DFT results

WTaS2Se2 [P-6m2], substitutional Sb on the Se site, 1 in 8 | PBE+D3(BJ) (remark: doubtful) | electronic DOS in a window of about ±0.4 eV centered on the Fermi energy 0.493 states/eV per atom
SnIn [P63/mmc], (10-10) surface plane, 8.0 Å film | MACE-MPA-0 (machine-learned potential) | surface energy per unit area 0.28 J m-2
Zn3CdMg2O6 [P3m1], neutral missing O atom (site 4 of 6), 36-atom cell, from the pure elements | DFT-LDA (remark: doubtful: it includes the strain energy of another functional's geometry) | formation energy 4.62 eV
Ga2AlIn2As5 [P1] | TPSS (remark: doubtful: it includes the strain energy of another functional's geometry) | energy of mixing ΔE_mix (reference states: In2Ga3As5 and In2Al3As5, both in space group C2) 1.141 meV/atom
FeTi2P2Cl2 [Cm], (010) surface, 8.2 Å film | r2SCAN meta-GGA (remark: doubtful: it includes the strain energy of another functional's geometry) | surface energy per unit area 0.57 J m-2
SnSSe [Cm], sheet, 1 layer | PBE+D3(BJ) (remark: doubtful) | conduction band minimum below the vacuum level 5.24 eV
NiFe2Ru [P4/mmm], (110) surface plane, 6.3 Å film | AM05 | work function 4.70 eV
ordered Sn0.125Si0.875 [Cm] | PBE0@PBE | calculated band gap 1.45 eV